DFT results

SevenNet-0 (machine-learned potential) gives K6AgAuO2 (space group P-6m2) a volume of 33.2 Å³/atom.
DFT-r2SCAN gives Pb3CdSTe3 (space group R3m) a mean electron effective mass of 0.22 m_e.
DFT-HSE06 gives half-Heusler NbIrGe (space group F-43m) (remark: doubtful: it includes the strain energy of another functional's geometry) a formation energy of -0.83 eV/atom.
DFT-HSE06 predicts that NaInGeF6 (space group P312) has a calculated band gap of 4.81 eV.
SevenNet-l3i5 (machine-learned potential) predicts that ScLaPt2Al2 (space group P-3m1) has a lowest optical phonon at the zone centre (negative if imaginary) of 53.47 cm⁻¹.
SCAN+rVV10 gives PoAlGaS4 (space group I-4) a calculated band gap of 1.76 eV.
DFT-HSE06 predicts that TiIrGe (space group P-6m2) (uniaxial strain ε = +0.75% along [0001]) has a lowest optical phonon at the zone centre (negative if imaginary) of 112.2 cm⁻¹.
DFT-PBEsol gives BaSrCu2S2F2 (space group P4mm) a shear modulus (Hill average) of 34.84 GPa, a Young's modulus (Hill average) of 90.11 GPa, an elastic constant C11 of 132.4 GPa, an elastic constant C12 of 34.75 GPa and an elastic constant C13 of 54.15 GPa.
PET-OMat-S (machine-learned potential) predicts that Ga4Al2N3As3 (space group P-4m2) has a formation energy of -0.28 eV/atom.
DFT-HSE06 gives ScHfIrAg (space group F-43m) a bulk modulus of 153 GPa.
MS-B86bl predicts that PdAlSn (space group F-43m) has a density of states within about 0.2 eV of the Fermi level of 0.318 states/eV per atom and a mean Fermi velocity of 10.60 10⁵ m/s.
DFT (LDA) gives HgSiS (space group Pmn21) a formation energy of -0.14 eV/atom.
PET-OMat-S (machine-learned potential) predicts that Ti2CuIn (space group P4/mmm) has an elastic constant C44 of 81.86 GPa, a Poisson's ratio (Hill average) of 0.341, a longitudinal speed of sound in a polycrystal of 4.673 km/s, a transverse speed of sound in a polycrystal of 2.297 km/s and an elastic Debye temperature of 299.9 K.
DFT-PBEsol gives TaTi2AlB (space group P4/mmm) a volume of 15.3 Å³/atom.
DFT-r2SCAN predicts that Sr2Al2O5 (space group C2/m) has a mean distance from the Al site to its 6 nearest neighbours of 2.022 Å.
DFT-HSE06 predicts that Sr6SnSiNF (space group F-43m) (remark: without LO-TO splitting) has a highest zone-center phonon frequency of 395 cm-1.